Calculated properties

*SiClI<sub>3</sub> → *SiI<sub>3</sub> + *Cl on the Ni/Si-terminated NiSi(111) facet | RPBE//rev-vdW-DF2 (remark: not checked against measurements) | reaction energy relative to isolated adsorbed species, without coadsorbate interactions: -1.46 eV
elementary step HCHO* + * → CH<sub>2</sub>* + O* on Mo(110) | rev-vdW-DF2 (remark: not checked against measurements) | reaction energy relative to isolated adsorbed species, without coadsorbate interactions: -1.52 eV